[rev-vdW-DF2] SiFCH₃* dissociation to CH₃* + SiF* on Mo₃Si(110)-Si (remark: this method missed its lab check): Ea from the adsorbed reactant = 1.03 eV
[r2SCAN+rVV10] vacuum-separated Hf₀.₅Zr₀.₅O₂ (1̄11) slab containing 5 cation layers and constructed from the monoclinic structure (space group P21/c), Hf and Zr in alternate planes, at +1.5% biaxial strain, bare (remark: not checked against measurements): longitudinal in-plane stress along the cell's 6.83 Å side in an equally strained bulk crystal (tension taken as positive) = 5.32 GPa, in-plane stress perpendicular to the 6.83 Å cell edge in the bulk crystal at the same strain (tensile positive) = 6.40 GPa, magnitude of σxy in the identically strained bulk (x along the 6.83 Å cell edge, y in-plane) = 0.75 GPa, surface stress f along the 6.83 Å cell axis (f > 0 for tension) = 4.04 N/m, surface stress τ transverse to the 6.83 Å unit-cell edge (τ > 0 tensile) = 2.33 N/m, unsigned shear surface stress along the cell's 6.83 Å side = 0.05 N/m
[LAK ΔSCF on r2SCAN geometries] amorphous InGaZnO4, O atom (neighbours Ga at 1.87 Å (which has 4 O), Zn at 1.97 Å (4 O), Zn at 2.04 Å (4 O), Zn at 2.16 Å (3 O); 2.62 Å from the defect) at an O vacancy holding two H (charge 0; as two H on metals; the missing O was bonded to 3 In and 1 Zn; nearest metals In at 1.8 Å, Zn at 2.0 Å, In at 2.2 Å, In at 2.6 Å and Ga at 3.5 Å) (remark: not checked against measurements; a learned potential made the glass; includes a lasting rearrangement of the glass): O 1s XPS binding energy shift vs. the mean over O atoms in the defect-free film = 0.55 eV
[a collision-limit estimate on r2SCAN-D4//PBE0-D3(BJ)] gas-phase reaction MoF5I → MoF5 + I (remark: not checked against measurements): upper-limit estimate of log10(k∞ / s⁻¹) at T = 200 °C = 5.5, upper-limit estimate of log10(k∞ / s⁻¹) at T = 300 °C = 7.5, upper-limit estimate of log10(k∞ / s⁻¹) at T = 400 °C = 9.0
[r2SCAN] amorphous 1:1:4 indium-gallium-zinc oxide, O atom (bonded to 4 Zn; 3.36 Å from the defect) at an O vacancy holding two H (charge 0; as two H on metals; the missing O was bonded to 4 Zn; nearest metals Zn at 1.9 Å, Zn at 2.0 Å, Zn at 2.1 Å, Zn at 2.1 Å and Zn at 3.7 Å) (remark: such values missed their lab check; a learned potential made the glass; includes a lasting rearrangement of the glass): ¹⁷O C_Q = 3.15 MHz, electric-field-gradient (EFG) asymmetry η = 0.43
[r2SCAN+rVV10 on rescaled rev-vdW-DF2 geometries] outward B diffusion at Si-terminated C54 TiSi₂(111), axes a < b < c, 1.5 B atoms/nm², from its most stable site 2.15 to 4.3 Å deep to that up to 2.15 Å deep (remark: not checked against measurements; the clean surface is partly reconstructed): ZPE-uncorrected overall barrier = 1.14 eV
[rev-vdW-DF2] GaAs(110) fully covered with Ga–OH and As–H groups (one adsorbate per top-layer Ga or As), band of the O-H stretch of OH bonded to Ga (6 modes per cell), 1.4 nm² cell: ω_harm (intensity-weighted mean) = 3650 cm⁻¹
[B2GP-PLYP-D3(BJ)//ωB97X-D3(BJ)] gas-phase EI fragmentation B₂Cl₄ + e⁻ → [BCl₂BCl]⁺ + Cl + 2e⁻, parent molecule: diboron tetrachloride (remark: not checked against measurements): thermochemical threshold at 0 K = 12.22 eV